DFT results

1. reaction Sc(acac)3* → Sc(acac)2* + acac* on Al/Sc-terminated Al3Sc(111) precovered with 1.5 acac per nm², 2.03 nm² cell, acac: acetylacetonate: rev-vdW-DF2 (remark: the saddle has no imaginary mode on a rigid slab; DFT didn't follow the whole path) Sc-O distance in the transition state (breaking bond) 3.29 Å, net Bader charge on the adsorbate in the transition state -2.77 e, zero-point correction to the forward barrier -0.03 eV